At the PBEsol level, NiSrTeO₆ (P312) shows a softest optical mode frequency at q = 0 (negative if unstable) of 122.8 cm⁻¹.
At the optPBE-vdW level, the Ba-Pt compound BaPt₅ (P6/mmm) shows a computed energy band gap of 0.00 eV.
At the OFR2 level, Sc2ZnGa (Fm-3m) shows an average volume per atom of 18.1 Å3/atom.
At the HSE06+D3 level, Na₂TeI₆ (P3̄1m) (fixed Ag₂TeI₆ cell) shows a computed lowest direct band-gap energy E_dir of 2.524 eV.